First-principles data

We ran rev-vdW-DF2 on Si₂H₆ adsorbed on Si-terminated PtSi(011) (axes b < a < c) with 15.8 Si per nm² adsorbed beforehand (1.58 nm² cell) (remark: the search may have missed a lower arrangement of the layer) and found that its longest Si-H bond length within the adsorbate is 1.50 Å and its Si-Si bond length within the adsorbate is 2.35 Å.